{"formula": "CeClF2", "sg": "No. 63", "xc": "r2SCAN+U shifted to the HSE06 gap", "a-axis refractive index at 589 nm": 1.68, "n (E ∥ b, λ = 589 nm)": 1.71, "refractive index n in the crystallographic c direction at λ = 589 nm": 1.63}
{"formula": "La2ScAlO6", "sg": "P21/c", "case": "Al on Sc's site", "xc": "r2SCAN with HSE06 band edges", "trap level E_t − E_v (+/2+) [eV]": 0.42}
{"formula": "W3MoSe8", "sg": "P-6m2", "case": "electrons", "xc": "HSE06 with spin–orbit coupling", "(PF/τ)_max (300 K) [×10¹⁰ W/(m K² s)]": 14, "(PF/τ)_max (600 K) [×10¹⁰ W/(m K² s)]": 31, "(PF/τ)_max (900 K) [×10¹⁰ W/(m K² s)]": 50}
{"formula": "montroydite (HgO)", "sg": "Pnma", "xc": "r2SCAN+rVV10 and r2SCAN", "electron polaron effective mass [m0]": 1.9, "effective mass of the hole polaron [m0]": 2.1}